Computed values

With HISS, we obtain for O-vacancy defect near the interface of an amorphous HfO2 film on amorphous In3GaZn2O8 (0.0 Å into the amorphous HfO2 from interface 2) (remark: one site in one model; shallow levels aren't counted; includes a wider rearrangement of the stack; a lower structure may be missing) a most stable charge state over the full E_F range of the a-In3GaZn2O8 bandgap of 2 e.
Calculations on an O vacancy with added F near the interface of amorphous Al2O3 on amorphous In3GaZn2O8 (1.3 Å into the amorphous In3GaZn2O8 from interface 1) with HISS (remark: one site in one model; shallow levels aren't counted) yield a most stable charge state over the full E_F range of the a-In3GaZn2O8 bandgap of 1 e.